First-principles data

## hydrogen-terminated silicon (100)-(2×1) with one hydrogen atom at each end of every dimer, band of the antisymmetric C-H stretch of CH3 bonded to N (the higher in wavenumber of 2 such; one mode per cell) at the reacting site after the step Si-H* + Hf(NEtMe)4 → Si-Hf(NEtMe)3* + HNEtMe, 1.2 nm² cell
DFT-PBEsol results
remark: not checked against measurements; the product may have lower forms; rough, from few k-points
per-cell infrared absorption intensity summed over x and y in the surface plane: 20 km/mol

## amorphous SiO$_2$ with 4.1 OH/nm², band of the O-H stretch of weakly hydrogen-bonded OH bonded to Si (the lower in wavenumber of 2 such; one mode per cell) at the reacting site before the step O-H* + O-MoCl4* → (O)2MoCl3* + HCl (earlier: MoCl5 binds at O-H and loses Cl as HCl), 1.5 nm² cell
DFT-PBEsol results
remark: not checked against measurements; one small patch, and a learned potential made the glass
I$_{IR}$ per cell (E ⊥ surface): 170 km/mol